Calculated properties

According to r2SCAN+rVV10, rhombohedral Br6HfLi2 (space group R-3) has a V/N of 26.4 Å³ per atom.

Experimentally, TiN (Fm-3m) has a density of 5.43 g/cm³ (face-centred cubic) and a cohesive energy of 6.7 eV per atom (rock-salt). According to DFT-PBE, delta-titanium(III) nitride has a calculated density of 5.37 g/cm^3, an energy relative to the most stable decomposition products of -329 meV per atom, a cohesive energy per atom of 7.00 eV atom⁻¹ and a density of states at the Fermi level of 0.42 per eV per atom.

According to DFT (LDA), trigonal S8TlV6 (space group P-3) has a ΔE_f of -1.12 eV atom⁻¹.

According to DD-RSH-CAM with spin-orbit coupling, cubic ordered Cs0.75Rb0.25H (space group Im-3m) has a calculated smallest vertical gap relative to the band gap E_g, both from DD-RSH-CAM of 0.00 eV.

According to r2SCAN+rVV10, triclinic MgMo3S4 (space group P-1) has a ΔE_f of -0.99 eV atom⁻¹.

According to DFT-r2SCAN, MgHg2 (space group I4/mmm) has a calculated density of 10.86 g/cm^3, an energy relative to the most stable decomposition products of 16 meV per atom, a cohesive energy per atom of 1.01 eV atom⁻¹ and a density of states at the Fermi level of 0.25 per eV per atom.

According to r2SCAN+rVV10, TlCd2Cl7 (space group R-3m) has a calculated density of 3.92 g/cm^3, an energy relative to the most stable decomposition products of 110 meV per atom and a cohesive energy per atom of 2.54 eV atom⁻¹.

According to r2SCAN+rVV10, the cubic NPoSr3 (100) surface (space group Pm-3m) has a surface energy per unit area of 0.35 J/m2.

According to DFT-r2SCAN, the tetragonal niobium monoarsenide (105) surface (space group I41md) has a surface energy per unit area of 1.99 J/m2.

At the optB86b-vdW level, 3R-CCl2Lu2 shows a calculated density of 7.15 g/cm^3 and an energy relative to the most stable decomposition products of -42 meV per atom.

According to DFT-r2SCAN, rhombohedral CClGd2 (space group R-3m) (remark: the magnetic order is undecided) has a highest magnetic moment on any atom of 7.02 Bohr magnetons, a μ_0M of 2.10 T, an absolute spin polarisation at the Fermi level of 15 % and an energy gain of the FM state over the most stable alternative spin configuration of 2 meV per magnetic atom.

According to DFT-r2SCAN, hexagonal BrNa3O4W (space group P63mc) has a ΔE_f of -2.19 eV atom⁻¹.

At the DFT-r2SCAN level, tetragonal BaHNaO (space group P4/mmm) shows a calculated density of 3.89 g/cm^3, an energy relative to the most stable decomposition products of 82 meV per atom and a cohesive energy per atom of 3.51 eV atom⁻¹.

At the VASP (RPBE) level, the −1%-strained Pt/Ru(0001) surface at 10000 Pa and 400 °C (remark: counted from water less hydrogen) shows an energy of adsorbed oxygen of 1.95 eV.

According to band alignment in G0W0 (on r2SCAN's bands), the defect chalcopyrite zinc selenogallate (100) surface (space group I-4) has an IP (G0W0) of 7.57 eV and an electron affinity χ at the G_0W_0 level of 4.64 eV.

At the VASP (PBEsol with hybrid band edges) level, GaAs grown at 1000 °C with anion share 0.7, incorporating 40% GaP and 10^17.9 beryllium atoms per cm³ shows a decimal logarithm of the hole number density per cubic centimetre of 17.82, an E_A − E_V of 0.0278 eV and a supersaturation of the dopant of -1.07 eV.

According to vdW-DF-cx, Hf2IBr6 (space group P-1) has a calculated density of 5.53 g/cm^3 and an energy relative to the most stable decomposition products of 24 meV per atom.

According to DFT-r2SCAN, tetragonal Ga2Zr (space group I4/mmm) has a calculated density of 7.11 g/cm^3, a cohesive energy per atom of 4.35 eV atom⁻¹ and a density of states at the Fermi level of 0.30 per eV per atom.

At the DFT-r2SCAN level, AlN: AlN with 5 N added, in charge state +2, structure 628b85 shows an energy change from the start of -0.16 eV.

According to DFT-PBEsol, LaThPbSb (space group Pmm2) has a magnetization M of 0.00 μB/atom.

According to VASP (mBJ), a 20 µm, 4×10¹⁵ cm⁻³ doped 3C-BN drift region (remark: an upper limit) has a common logarithm of the tunnelling current at the onset of breakdown of -20 A/cm².

At the DFT code (PBEsol) level, model 089563 of an alpha-quartz SiO2 cell with 1 carbon, 2 oxygen and 1 hydrogen atoms introduced, 1 silicon taken out and a total charge of +1 shows an energy change from the start of 0.50 eV.

According to DFT-PBEsol, H in an interstitial position in orthorhombic B6Ni2Tb (space group Immm) (remark: 4f moments left out) has a binding energy E_b of one inserted H atom of -1.04 eV, a volume change on inserting one H atom of 2.6 Å^3 and a H-induced change in net cell magnetic moment (one atom added) of 0.00 Bohr magnetons.

At the DFT code (LDA) level, ⅓ CN + ⅓ NC + ⅓ P on the C face of 3C-SiC(111) at +3% strain (remark: counted from the hydrogen-terminated face) shows an induced surface stress Δσ_s of -5.20 N/m.